1. NbWIr6 (P-6m2): DFT (r2SCAN) Drude plasma frequency 4.79 eV, root-mean-square Fermi velocity 5.53 ×10⁵ m/s, interconnect figure of merit ρλ 12.8 ×10⁻¹⁶ Ω m², ω_p,min 4.46 eV, largest principal value of ω_p 5.38 eV, ρ_0λ along the best axis 10.3 ×10⁻¹⁶ Ω m²
2. C4H18Cl4MnN8O4 (P21/c, no. 14): hybrid DFT (HSE06) calculated band gap 4.72 eV
3. CrVO2Cl2 (Pmm2, no. 25): r²SCAN+U+rVV10 3d orbital population per Cr atom (occupied states) 4.1, Cr 3d-band center vs. VBM (occupied states) -2.75 eV, 3d orbital population per V atom (occupied states) 3.1, V 3d-band center vs. VBM (occupied states) -2.13 eV, 2p orbital population per O atom (occupied states) 5.0, O 2p-band center vs. VBM (occupied states) -4.28 eV
4. Hf4ZnGaC2 (P-6m2, no. 187): DFT (r2SCAN) avg. Bader vol. (Hf) 13.9 Å^3, avg. Bader vol. (Zn) 23.4 Å^3, avg. Bader vol. (Ga) 23.7 Å^3, avg. Bader vol. (C) 13.8 Å^3
5. YbPtSb (F-43m, no. 216): DFT (r2SCAN) real part of the dielectric constant at a wavelength of 633 nm 12, Im(ε) at 633 nm 3.7
6. RbCmCl4 (P-1): r²SCAN+rVV10 shifted to the HSE06 gap principal refractive index at 589 nm (29° from b) 1.73, index of refraction at 589 nm along a principal axis tilted 39° from a 1.75, refractive index at 589 nm at 14° to the c axis 1.77
7. MgNi2O4 (P-1, no. 2): r²SCAN+U highest spin moment in any atom-centred sphere 1.64 μB
8. In7RhGeO8 (F-43m, no. 216): DFT (r2SCAN) stiffness matrix element C11 234 GPa, stiffness matrix element C12 76.2 GPa, stiffness matrix element C44 38.6 GPa
9. SrMg3Cl8 (R-3m, no. 166): r²SCAN with spin–orbit coupling valence-band spin splitting 0.00 meV, valence-band linear Rashba/Dresselhaus spin-splitting coefficient 0.00 eV Å, spin-orbit-induced spin splitting in the conduction band 0.00 meV, spin-splitting coefficient α_CB 0.00 eV Å
10. Cs2SrEuSb2 (P-4m2, no. 115): r²SCAN+rVV10 hull distance 2 meV per atom, cohesion energy 2.90 eV/atom, crystal density 4.48 g/cm³, formation energy per atom including spin-orbit coupling -0.982 eV/atom
11. C13H10Cl2O3S (P-1, no. 2): r²SCAN+rVV10 principal EFG component V_zz at the S site 8.58 ×10²¹ V/m², η_Q(S) 0.13, unsigned quadrupole coupling constant (QCC) of S 14.4 MHz, highest S NQR frequency 7.22 MHz
12. Mg6PdPt (R-3m, no. 166): DFT (r2SCAN) mean atoms-in-molecules (AIM) charge on Mg 1.46 e, mean atoms-in-molecules (AIM) charge on Pd -4.14 e, mean atoms-in-molecules (AIM) charge on Pt -4.61 e
13. La2ZnCrO6 (P-1, no. 2): r²SCAN+U avg. Bader vol. (La) 17.4 Å^3, avg. Bader vol. (Zn) 8.0 Å^3, avg. Bader vol. (Cr) 6.6 Å^3, avg. Bader vol. (O) 11.6 Å^3
14. Ag2ZrSe2S (C2/m, no. 12): DFT (r2SCAN) pressure derivative of the band gap -47.2 meV/GPa, calculated band gap volume deformation potential 1.66 eV, calculated V(∂E_g^dir/∂V) 1.60 eV, hydrostatic bulk modulus 35.2 GPa
15. ZrIn (P4/mmm): DFT (r2SCAN) unsigned quadrupole coupling constant (QCC) of In 277 MHz, highest In NQR frequency 46.2 MHz
16. Cs4PoO5 (I4, no. 79): DFT (r2SCAN) average electron effective mass 0.95 m_0